Within DFT-r2SCAN, 121Sb Mössbauer spectroscopy of SrIr₂Sb₂ (space group No. 11) is found to have a site-averaged isomer shift δIS (rel. to InSb) of 1.91 mm/s.